DFT results

According to transition-state theory on HSE06-D3(BJ)//r²SCAN+rVV10, the reaction F* + MoO2Cl2 → MoO2FCl2* (bound by one of its O in the place of that F) on F-terminated amorphous HfO2 (6.7 F nm⁻²) (1.19 nm² slab cell, gas phase at 10 Pa) (remark: r2SCAN+rVV10 missed its lab check on sticking probabilities; a lower path may exist; includes a rearrangement of the surface; one patch of a glass that a learned potential made; the product can fall back, so it assumes a further step that takes 1 s; the slab has a lower form; with estimated vibrations) has a log10 of the net rate per site in s⁻¹, ignoring competing reactions (150 °C) of -8.9, a log10 of the net rate per site in s⁻¹, ignoring competing reactions (250 °C) of -7.1, a log10 of the net rate per site in s⁻¹, ignoring competing reactions (350 °C) of -6.4 and a log10 of the net rate per site in s⁻¹, ignoring competing reactions (450 °C) of -7.2.